crystal  symmetry  case  method  remark  result
OH-terminated amorphous Ta₂O₅ (4.7 OH nm⁻²)  -  surface Ta atom (bonded to 6 O, and to O of the adsorbate; 3.7 Å below the adsorbate-free surface's top heavy atom) beside the adsorbed product of the step O-Hf(C5H5)(NMe2)2* + H2O → O-Hf(C5H5)(NMe2)(OH)* + HNMe2 (earlier: HfCp(NMe2)3 binds at O-H and loses NMe2 as HNMe2), surface coverage 0.79 nm⁻²  r2SCAN ΔSCF on r2SCAN+rVV10 geometries  its lab check passed, but had no case like this; one small patch, and a learned potential made the glass; the surface is metastable, as it has a lower form; its calibration, in a metal, may not carry over; the product may have lower forms; less sure for a transition metal in a compound  core-level Ta 4f7/2 binding energy (from the vacuum level of the adsorbate-free surface, calibrated to one measured line) 31.00 eV
bare rutile SnO2(110)  -  ligand transfer O* + Hacnac → O-H* + acnac* (acnac = 4-iminopent-2-en-2-olate), which hands acnac to a top Sn atom (originally bonded to 5 O), 1.29 nm² cell  transition-state theory on r2SCAN+rVV10  not checked against measurements; sensitive to the slab's thickness  log10 of the rate constant of crossing the barrier in s⁻¹ (from the adsorbed state, 150 °C) 10.7; log10 of the rate constant of crossing the barrier in s⁻¹ (from the adsorbed state, 250 °C) 11.1; log10 of the rate constant of crossing the barrier in s⁻¹ (from the adsorbed state, 350 °C) 11.3
tetragonal ZrO₂ (P42/nmc)  -  epitaxially strained to the (011) plane of the polar phase at -3% biaxial strain, in its own lowest-energy orientation  GGA-PBEsol  not checked against measurements  shortest edge of the pseudocubic cell 5.060 Å
4H-carborundum  P6₃mc  nearest-neighbor O_{C}–S_{C} pair, 4H polytype, charge +1, spin 1/2, on the hexagonal site of C and the hexagonal site of C, about C1 symmetry, nucleus: O with 3 Si at 1.77 to 1.87 Å, part of the defect, 1.81 Å from the atom with the most spin  DD-PBE0 on HSE06 geometries  probably depends on the cell's size; sensitive to the k-mesh  isotropic ¹⁷O hyperfine coupling a -92.6 MHz; axial ¹⁷O hyperfine coupling b (A∥ = a + 2b) -1.47 MHz; quadrupole coupling eQVzz/h of ¹⁷O 6.52 MHz; net spin on the atom (in its Voronoi cell) 0.025 electrons